Crystal	Case	Method	Remark	Distance from Ru to its nearest atom [Å]
a-C:H (36% H) containing one added Ru atom	charge state -1, averaged over the lowest-energy site in each cell	r²SCAN	this method missed its lab check; the glass is a bond-switching model	1.84
an extra Ru atom in amorphous sp²-bonded BN	charge -1, mean over cells' lowest sites	r²SCAN	this method missed its lab check; the glass is a bond-switching model	2.07
an extra Ru atom in amorphous La2Si2O7	charge +3, mean over cells' lowest sites	r²SCAN	this method missed its lab check; a learned potential made the glass	1.95
Ru interstitial in a-GeSe2	charge state +2, averaged over the lowest-energy site in each cell	r²SCAN	this method missed its lab check; a learned potential made the glass; the guest binds to a flaw of the glass in some cells	2.35
an extra Ru atom in amorphous Si2N2O	charge -1, mean over cells' lowest sites	r²SCAN	this method missed its lab check; a learned potential made the glass; the guest binds to a flaw of the glass in some cells	2.02